DFT results

formula & space group & case & theory & mean nearest-neighbor separation [Å] & distance between the top and bottom atomic planes of the slab [Å] & minimum distance between any two atoms [Å] \\
\hline
(110)-oriented tetragonal HfZr$_{3}$NbN$_{5}$ surface & No. 107 & 4.5 Å film & r²SCAN & 2.202 & 2.497 & 2.102 \\